Crystal; Space group; Case; Method; Remark; Ballistic-limit G/W (chemical potential shift Δμ = -0.2 eV) [G₀/nm]; Ballistic-limit G/W (chemical potential shift Δμ = -0.1 eV) [G₀/nm]; Ballistic-limit G/W (chemical potential shift Δμ = +0.1 eV) [G₀/nm]; Ballistic-limit G/W (chemical potential shift Δμ = +0.2 eV) [G₀/nm]
NbAs; I41md; free-standing 1.13 nm thick (112) film, 10 atomic layers, unlike faces with the top one Nb-terminated, with 3.2 Cl atoms/nm² adsorbed in an ordered layer on the top face, 300 K, current along [1-10]; PBEsol on rescaled r2SCAN geometries; "not checked against measurements; functionals differ widely on its moments"; 1.92; 2.46; 3.02; 3.17
Nb3Al; Pm-3n; substrate-free layer, 0.64 nm thick, parallel to the (110) plane, [1-10] transport at 300 K, 7 atomic layers, two Nb-terminated surfaces with an as-cut outer Nb–Al interlayer distance of 0.92 Å; RPBE on rescaled r2SCAN geometries; not checked against measurements; 5.70; 4.81; 3.19; 3.74
TiSi2; Cmcm; substrate-free layer, 0.8 nm thick, parallel to the (110) plane, 14 atomic planes thick, silicon outermost on each side, initially 0.40 Å from the silicon plane beneath, conduction along [1-10] at 300 K; RPBE on rescaled r2SCAN geometries; not checked against measurements; 3.07; 3.40; 3.06; 2.33
TaSi2; P6222; substrate-free layer, 0.37 nm thick, parallel to the (10-10) plane, 5 atomic planes thick, silicon outermost on each side, initially 0.66 Å from the silicon plane beneath, conduction along [0001] at 300 K; RPBE on rescaled r2SCAN geometries; not checked against measurements; 2.24; 2.24; 2.12; 1.95